Simulation summary

## gaseous Nb(vinyl)Cl4, name: tetrachloro(vinyl)niobium
binary-encounter-Bethe (BEB) theory on G0W0 levels//ωB97X-D3(BJ) results
remark: not checked against measurements
total electron-impact ionization cross section at 100 eV: 22.5 Å²
total electron-impact ionization cross section at 200 eV: 17.5 Å²
total electron-impact ionization cross section at 500 eV: 10.0 Å²
total electron-impact ionization cross section at 1000 eV: 6.03 Å²